formula  symmetry  case  method  remark  result
gaseous [NiCl2]2  -  -  ωB97M-V//PBE0-D3(BJ)  spin-contaminated; a ground state's spin is unsure  energy of the quintet relative to the singlet 1.3 kJ/mol
ordered In0.125Al0.875N  Cm  interstitial Ni atom (Ni(i)), an ordered alloy, with the pure elements as reservoirs  r2SCAN with HSE06 band edges  a lower state may be missing; not checked against measurements  formation energy (EF = Eg/2) 4.14 eV; favoured charge state with the Fermi energy at the middle of the band gap 1 e
amorphous SiO2 with 4.1 OH per nm²  -  reaction [C4H6O2]H* + RuO4 → [C4H6O2]ORuO2(OH)* at a full inhibitor layer of butanoic acid (bound by nPrCOOH + OH* → C4H7O2* + H2O; 3.4 per nm²), 1.45 nm² cell, gas at 10 Pa  transition-state theory on rev-vdW-DF2//r2SCAN+rVV10  not checked against measurements; one patch of a glass that a learned potential made; the slab has a lower form; with estimated vibrations  kB T² d ln k/dT for the reaction from the adsorbed state at 250 °C 0.89 eV; log10 of the surface reaction rate constant relative to the adsorbed state, k in s⁻¹, T = 250 °C 3.8; common logarithm of the rate coefficient for the reverse process (per second) at 250 °C -2.2; log10 of the reactive sticking coefficient at 250 °C -8.8
aqueous-phase reaction of H3PO4 with Si(SiH3)2(OH)-SiH3 (Si cluster model) that breaks the Si-Si bond  -  3 further explicit waters, etchant at 1 mol/L, direct path with no adduct  r2SCAN-D4/SMD//B3LYP-D4  this method missed its lab check  largest free energy barrier at 25 °C measured from the reactants or any preceding minimum 118.2 kJ mol⁻¹; log10(k_Eyring/s⁻¹) per bond at 25 °C with 1 mol/L etchant -7.9
gas-phase NH3 oxidative addition at the iridium center of [Ir(acac)(CO)2] affording [IrH(acac)(NH2)(CO)2]  -  acac: acetylacetonate  transition-state theory with Eckart tunneling on ωB97M-V//ωB97X-D3(BJ)  this method missed its lab check on rates; may be far slower at low pressure  log10(k∞/k_coll) at 100 °C -25.3; log10(k∞/k_coll) at 200 °C -20.6; log10(k∞/k_coll) at 300 °C -17.6; log10(k∞/k_coll) at 400 °C -15.3
gaseous GeHEt2⁻  -  singlet, anion of: diethylhydridogermanium  ωB97X-D3(BJ)  -  zero-point energy 3.700 eV
HfO2/SiO2 (both amorphous) between (001)-oriented TiN electrodes with O added at an areal density of 1.7 nm⁻²  -  Ti atom (bonded to 5 N at 2.02 to 2.16 Å and 1 F at 2.23 Å; bonded to the added F; in the electrode's outer plane against the amorphous SiO2) at F on O's site (2.1 Å into the amorphous SiO2 from the electrode's outer plane) in a stack  PBEsol ΔSCF on r2SCAN geometries  atoms' shifts narrowly missed their lab check; one small model of the interface  Ti 2p core-level shift relative to the same atom in the defect-free structure -0.64 eV; contribution of initial-state effects to the titanium 2p XPS shift compared with the same atom without the defect -0.41 eV; core-hole screening contribution to the Ti 2p shift with respect to the same atom in the absence of the defect -0.23 eV
gaseous BMe2(NHMe)  -  name: dimethyl(methylamino)borane  ωB97M-V//ωB97X-D3(BJ)  not checked against measurements  AIE 8.97 eV
2H-WSe2  P63/mmc  As on Se's site, in the growth that favours it most, with chemical potentials relative to the elements of 0 eV for As and -0.78 eV for Se  r2SCAN+rVV10 with HSE06 band edges + a hydrogenic model with r2SCAN's band mass  not checked against measurements  E_f(q = 0, EF = E_VBM) 0.96 eV
the gas-phase reaction SiH3(NSi2H6) → SiH3 + NSi2H6  -  NSi2H6: disilylamido  ωB97M-V//PBE0-D3(BJ)  not checked against measurements  BDE_298 458.8 kJ mol⁻¹; ΔG (298 K, 1 bar) 405 kJ mol⁻¹; ΔG (500 K, 1 bar) 368 kJ mol⁻¹; ΔG (700 K, 1 bar) 332 kJ mol⁻¹
gas-phase dissociative ionization e⁻ + SnH3Ph → SnH2Ph⁺ + H + 2 e⁻  -  -  PBE0-D3(BJ)//ωB97X-D3(BJ)  not checked against measurements  thermodynamic threshold (T = 0 K) 9.78 eV
Hf/N-terminated HfN(100) with adsorbed CH3NH  -  -  rev-vdW-DF2  the program warned about an electronic state  Bader charge on the adsorbate (net) -0.67 e; work function change upon adsorption at one adsorbate per 1.03 nm² -0.03 eV; top harmonic vibrational frequency of the adsorbed species 3336 1/cm